Simulation summary

Crystal  Symmetry  Method  Remark  Energy relative to the composition-weighted average of Fr$_2$AgBiCl$_6$ and Fr$_2$AgBiBr$_6$ in their Fm$\bar{3}$m forms [meV atom⁻¹]
Fr$_2$AgBiBr$_3$Cl$_3$  No. 42  r²SCAN+D3(BJ)-ATM  doubtful: the cell and its end members may not have kept one structure  4.769